Calculations on Heusler Rh2MnGe (space group Fm-3m) with r²SCAN yield a ρ_calc of 10.07 g/cm³, an energy above the lowest-energy combination of other phases of -15 meV per atom, an E_coh of 5.08 eV atom⁻¹ and a total DOS at the Fermi energy of 0.28 per eV per atom. With r²SCAN, we obtain for CrNiAs2 (space group P-3m1, #164) a ρ_calc of 7.04 g/cm³, an energy above the lowest-energy combination of other phases of 57 meV per atom, an E_coh of 3.76 eV atom⁻¹ and a total DOS at the Fermi energy of 0.68 per eV per atom. With r2SCAN+rVV10, we obtain for In3AlSb4 (space group P-43m) a ρ_calc of 5.37 g/cm³, an energy above the lowest-energy combination of other phases of 6 meV per atom and an E_coh of 3.06 eV atom⁻¹. With r2SCAN+rVV10, we obtain for NaIn2As2 (space group C2/m, #12) a ρ_calc of 5.26 g/cm³, an energy above the lowest-energy combination of other phases of 95 meV per atom, an E_coh of 2.84 eV atom⁻¹ and a total DOS at the Fermi energy of 0.17 per eV per atom. With r2SCAN+U, we obtain for Cu11Nb6O26 (space group P-1) a ρ_calc of 5.41 g/cm³ and an energy above the lowest-energy combination of other phases of 83 meV per atom. In the lab, La2Ti2O7 (monoclinic layered perovskite, P21) shows a density of 5.78 g/cm³ (theoretical density from unit cell). With r²SCAN, we obtain for orthorhombic lanthanum dititanate (space group Cmc21, #36) a ρ_calc of 5.78 g/cm³, an energy above the lowest-energy combination of other phases of 7 meV per atom and an E_coh of 7.01 eV atom⁻¹. Calculations on GaAl3N4 (space group Cm, #8) with r²SCAN yield a ρ_calc of 4.03 g/cm³, an energy above the lowest-energy combination of other phases of 5 meV per atom and an E_coh of 5.48 eV atom⁻¹. With r2SCAN+rVV10, we obtain for Cd4ZnTe5 (space group R3m) a ρ_calc of 5.75 g/cm³, an energy above the lowest-energy combination of other phases of 13 meV per atom and an E_coh of 2.44 eV atom⁻¹.